Calculated properties

When the neutral point defect Mg_{In} in Cl3 In1 Mg1 [Pm-3m] (supercell of 40 atoms) is calculated with r2SCAN (remark: doubtful: the cell's symmetry or starting geometry may have kept it from a lower structure), the calculated widest gap near the Fermi level is 1.756 eV and the calculated gap between filled and empty levels is 1.616 eV. We ran PET-OMat-S (machine-learned potential) on the neutral point defect Sn_{Al} in Al3 Co1 La3 Sn2 [P31m] (pure-element reservoirs, 27-atom supercell) and found that its formation energy is -0.09 eV. We ran r2SCAN on the point defect Al_{Ge} in Bi1 Ga1 Ge2 [I-42d] (1 of 16 replaced) and found that its lattice constant a is 6.013 Å, its lattice constant c is 12.17 Å, its mean distance from the doped site to its 4 nearest neighbours is 2.628 Å and its change in volume per atom is 0.063 %. When Al2 Mn2 V3 [R-3m] is calculated with PET-OMat-S (machine-learned potential), the lowest optical phonon at the zone centre (negative if imaginary) is 185.2 cm⁻¹. When WCoPt2 [I4/mmm] is calculated with r2SCAN, the lattice constant a is 3.801 Å, the lattice constant c is 7.859 Å, the density is 18.51 g/cm³, the mean distance to the nearest neighbour is 2.688 Å and the shortest distance between two atoms is 2.688 Å. When the point defect O_{N} (site 3 of 8) in Al4 In1 N8 Sc3 [Pm] (6.25% O doping) is calculated with r2SCAN, the net spin moment of the cell is 0.960 μB and the largest spin moment on one atom is 0.106 μB. We ran HSE06 on the (110) surface of Tl2Pb2Se3 [C2/m] (8.2 Å film) and found that its electron affinity is 3.07 eV. We ran r²SCAN+SOC on the neutral point defect N_{i} in N2 W1 Zr1 [P-6m2] (pure-element reservoirs, 32-atom supercell) (remark: doubtful: it includes the strain energy of another functional's geometry) and found that its formation energy is -1.63 eV. We ran WC on a (100) surface slab of Al1 In8 (approximately 10 Å thick, with Pb on the outermost In sites) and found that its work function is 3.75 eV. We ran LAK on Mo1 Pd2 Pt12 V1 [I4/mmm] and found that its density of states within about 0.4 eV of the Fermi level is 0.998 states/eV per atom. When the Cl2 Cu1 K1 (11-20) surface [R-3m] (9.7 Å thick) is calculated with PBEsol+D3(BJ), the electron affinity is 2.20 eV. When the Cd1 Hg1 Te5 Zn3 (010) surface [Cm] (6.6 Å thick) is calculated with HSE06, the mean distance to the nearest neighbour is 2.656 Å, the distance between the film's outermost nuclei is 4.943 Å and the shortest distance between two atoms is 2.593 Å. We ran HSE06 on the S1 Sc4 (10-11) surface [R-3m] (8.8 Å thick) and found that its calculated band gap is 0.00 eV. When ordered In0.75Ga0.25S [Cm] is calculated with rev-vdW-DF2, the shear modulus (Hill average) is 16.53 GPa, the Young's modulus (Hill average) is 41.91 GPa, the highest zone-centre vibration of the computed cell is 318.2 cm⁻¹, the energy of mixing from GaS and InS in the R-3m structure is 16.23 meV/atom and the Poisson's ratio (Hill average) is 0.268. When Ge6 Sn1 [Imm2] is calculated with TM, the density of states within about 0.4 eV of the Fermi level is 0.051 states/eV per atom. We ran r2SCAN on the (11-20) surface of MoRu2Co [P-6m2] (4.0 Å film) and found that its work function is 4.08 eV. When the point defect Mn_{Ti} in calcite-type TiBO3 (1 of 8 replaced) is calculated with r2SCAN, the net spin moment of the cell is 11 μB and the largest spin moment on one atom is 4.388 μB. When Ti substituting for W in NbWMn4 [F-43m] (1 in 4) is calculated with r2SCAN (remark: doubtful), the density of states within about 0.4 eV of the Fermi level is 0.939 states/eV per atom, the spin polarisation near the Fermi level is 38.01 %, the net spin moment of the cell is 24.55 μB and the largest spin moment on one atom is 1.887 μB. We ran PET-MAD-S 1.6 (machine-learned potential) on the C1 Mo2 (001) surface [Pnnm] (10.5 Å thick) and found that its surface energy is 3.14 J/m². When the (11-20) surface of InAl3PAs3 [P3m1] (4.0 Å film) is calculated with LDA, the calculated band gap is 1.93 eV. When the point defect Fe_{Tc} in α-TcCl3 (1 of 6 replaced) is calculated with rVV10, the substitution energy is 1.21 eV. When Au substituting for Cd (site 2 of 2) in Mg3Cd2HgS6 [Cm] (1 in 6) is calculated with r²SCAN+D4, the net spin moment of the cell is 1 μB and the largest spin moment on one atom is 0.258 μB. When Cd18 Se17 Sn1 [R3m] is calculated with PBEsol (remark: doubtful: the moment doesn't fit the electron count, so bands are partly filled on this k-mesh), the largest spin moment on one atom is 0.503 μB. We ran PBEsol on Si1 Y2 Zn5 [P2_1/m] and found that its density of states within about 0.4 eV of the Fermi level is 0.366 states/eV per atom. When the (010) surface of NbCoGe [Pnma] (3.7 Å film) is calculated with r2SCAN, the work function is 4.61 eV. When the neutral point defect Al_{Ge} in Al6 Co1 Ge2 [P31m] (supercell of 27 atoms) is calculated with HISS, the density of states within about 0.4 eV of the Fermi level is 0.180 states/eV per atom. When ordered CdSe0.125Te0.875 [Pmm2] is calculated with LDA, the calculated band gap is 0.38 eV. We ran r2SCAN on the Pt1 Rh4 Ti5 (101) surface [P4/mmm] (11.4 Å thick) and found that its mean distance to the nearest neighbour is 2.587 Å, its distance between the film's outermost nuclei is 10.59 Å and its shortest distance between two atoms is 2.492 Å. When the point defect Al_{Si} (next to 4 Si) in ordered Sn0.125Ge0.25Si0.625 [I-42m] (1 of 25 replaced) is calculated with HSE06 (remark: doubtful: it includes the strain energy of another functional's geometry), the substitution energy is 1.02 eV. We ran PBEsol on the point defect Si_{Ge} (5-fold site) in Cu3 Ge4 Na2 O12 [P-1] (1 of 8 replaced) (remark: not the ground state; doubtful) and found that its calculated widest gap near the Fermi level is 0.495 eV. We ran PET-MAD-S 1.6 (machine-learned potential) on In substituting for Ge (site 3 of 3) in Sr2Pt3ZnGe4 [C222] (1 in 12) and found that its substitution energy is -0.12 eV. We ran r²SCAN+SOC on W3Cr2N5 [P-6m2] and found that its density of states within about 0.4 eV of the Fermi level is 0.687 states/eV per atom.